Simulation summary

compound, space group, functional, remark, highest-frequency Γ mode without LO–TO splitting [cm⁻¹]
As2 Rb4 Zn1, #166, PET-MAD-S 1.6 (machine-learned potential), without LO-TO splitting, 331